Simulation summary

Cd3Sb4O12F2 in R-3m by r²SCAN -> ΔEf -1.67 eV atom⁻¹
Ti2NiPt5 in Pmm2 by r²SCAN -> ΔEf -0.83 eV atom⁻¹
AcAlN₂ in P4/nmm, No. 129 by r2SCAN+rVV10 -> ΔEf -1.46 eV atom⁻¹
MgPd5 in P4/mmm by r²SCAN -> ΔEf -0.33 eV atom⁻¹
α-anhydrous magnesium chloride by r²SCAN -> ΔEf -2.16 eV atom⁻¹; vs observed: formation enthalpy -641.3 kJ/mol, or -2.216 eV/atom (hexagonal, 298 K)
YRuSi in P4/nmm by r²SCAN -> ΔEf -0.88 eV atom⁻¹
RbBiF₄ in I4₁/amd, No. 141 by r²SCAN -> ΔEf -2.72 eV atom⁻¹
Zr2Cu3P4 in Pm by r²SCAN -> ΔEf -0.77 eV atom⁻¹